Simulation summary

According to HSE06, Mg3ZnIn4As4Se4 (R3m, #160) has a ΔH_mix relative to ZnInAsSe (R3m) and MgInAsSe (R3m) of 2.041 meV per atom.